{"formula": "BaCaSb4", "sg": "Pm", "xc": "DFT-PBEsol", "volume [Å³ per atom]": 30.8}
{"formula": "lithium bismuthate", "sg": "R-3c", "xc": "DFT (LDA)", "lowest optical phonon at the zone centre (negative if imaginary) [cm⁻¹]": -191.8}